First-principles data

We ran r2SCAN+U on Mg2TaVO6 in No. 11 and found that its average Mg Bader charge is 1.77 e, its average Ta Bader charge is 2.99 e, its average V Bader charge is 1.97 e and its average O Bader charge is -1.42 e.
We ran r2SCAN meta-GGA on Fe4CoNi in C2/m and found that its modulus of rigidity is 69.7 GPa, its Young modulus is 186 GPa, its negative ratio of transverse to axial strain is 0.33, its ρ is 8.16 g/cm3, its modulus of hydrostatic compression is 186 GPa and its Ranganathan–Ostoja-Starzewski anisotropy index is 2.4.
When HoBiCd2O6 in No. 146 is calculated with r2SCAN meta-GGA, the effective hole mass parallel to the ab plane is 4.3 m0 and the hole effective mass along c is 4.6 m0.
We ran r2SCAN meta-GGA on MgIn5 in No. 12 and found that its ε′(633 nm) is -42 and its ε_2 at 633 nm is 15.
When BaSn2O3 in No. 15 is calculated with r2SCAN meta-GGA, the principal EFG component V_zz at the Ba site is -14.7 ×10²¹ V/m², the Ba-site field-gradient asymmetry parameter is 0.72, the unsigned quadrupole coupling constant (QCC) of Ba is 84.1 MHz, the highest zero-field quadrupole resonance frequency of the Ba nuclei is 45.6 MHz, the principal EFG component V_zz at the Sn site is -25.5 ×10²¹ V/m² and the Sn-site field-gradient asymmetry parameter is 0.43.
When C12H12Br2Cl2CuN2 in No. 2 is calculated with r2SCAN+rVV10, the ΔE_f is -0.1 eV/atom.
We ran r2SCAN+rVV10 on BiTe in P-3m1 and found that its average Bi Bader charge is 0.53 e and its average Te Bader charge is -0.53 e.
We ran r2SCAN meta-GGA on Nd2MgCu2 in No. 127 and found that its mean interband ε″ (800–2500 nm) is 44.